Simulation summary

Q: What does PBEsol give for ZrSiC2 (space group R3m, #160) (+2.25% [0001] uniaxial strain, lateral dimensions fixed)?
A: The conduction-band effective mass is 0.49 mₑ.

Q: What does LDA give for w-AlN?
A: The conduction-band effective mass is 0.32 mₑ.

Task: estimate the PBEsol result for AlBPSb (space group P3m1) (at 3 GPa).
Answer: conduction-band effective mass 0.26 mₑ

Task: estimate the PBE+SOC result for Mg3P2 (space group P-3m1, #164).
Answer: conduction-band effective mass 0.34 mₑ